r2SCAN gives the (110) facet of tetragonal ZrCuGeAs [P4/nmm] a work function of 4.18 eV. r2SCAN gives the (331) facet of cubic Co2FeGa [Fm-3m] a work function of 4.39 eV. PBEsol predicts that the (10-12) facet of hexagonal Ti3V2Ge3 [P6_3/mcm] has a work function of 4.32 eV. r2SCAN gives the (102) facet of tetragonal Fe5SiB2 [I4/mcm] a work function of 4.67 eV. r2SCAN gives the (201) surface of TiW4 [C2/m] a work function of 3.98 eV. r2SCAN gives the (0001) facet of hexagonal Hf5Ge3 [P6_3/mcm] a work function of 3.45 eV. r2SCAN gives the (11-22) facet of Mn5Si3-type Y5Si3 a work function of 3.21 eV. In the lab, Y5Si3 (P63/mcm) shows a work function of 3.5 eV. r2SCAN predicts that the (015) facet of Pt2Mo-type VNi2 (non-spin-polarized) has a work function of 4.73 eV. r2SCAN gives the (100) facet of orthorhombic MnFeGa [Pnma] a work function of 4.10 eV. r2SCAN gives the (112) facet of tetragonal ZrCuSiP [P4/nmm] a work function of 4.43 eV.